Task: estimate the PBEsol on HSE06 geometries result for interstitial Ti in diamond cubic Si [Fd-3m] (charge +2, spin 1, about C3v symmetry, nucleus: Ti with 10 Si at 2.48 to 2.81 Å, part of the defect and with the most spin) (remark: not checked against measurements; rough, as it's sensitive to the k-mesh).
Answer: ⁴⁷Ti QCC 6.02 MHz